First-principles data

WC run on tetragonal Rb2TiF5 (P4/mmm) finished: density of states within about 0.4 eV of the Fermi energy = 0.326 states/eV per atom, spin polarization P close to the Fermi level = 99.48 %, maximum spin magnetic moment on a single atom = 0.887 Bohr magnetons
r2SCAN run on orthorhombic MgB7 (Imma), scandium replacing magnesium (12-fold site), substituted fraction x = 1/4 finished: substitutional energy = -0.62 eV